Calculated properties

## thermal atomic layer deposition of WSi2 on Si-terminated tetragonal WSi2(112) using W((CH3)3CN)2(N(CH3)2)2 followed by SiH3CH3, doses: 10 Pa for 2 s then 100 Pa for 10 s, with 5 s purges
a mean-field microkinetic model on optB88-vdW//rev-vdW-DF2 (worse than guessing on published processes) results
remark: this model missed its lab check; growth from the precursor alone may be false; the model has no sink for the precursor's carbon, so any that stays limits growth; saturation is unsure, as dense layers rebuild the surface; no growth of WSi2, with solid Si3N4 favoured; that may be false, as this functional puts deposition too far uphill; not yet steady
net Si loading per cycle at T = 300 °C: 0.021 atoms/nm²
net W loading per cycle at T = 300 °C: 0.010 atoms/nm²